At the DFT (r2SCAN) level, rhombohedral Pt₇Si₂Sr₃ (R3̄m) shows a resistivity times mean free path along worst axis of 28.4 ×10⁻¹⁶ Ω m². At the DFT (r2SCAN) level, orthorhombic Rh₃Te₂ (Ibam) shows a resistivity times mean free path along worst axis of 19.7 ×10⁻¹⁶ Ω m².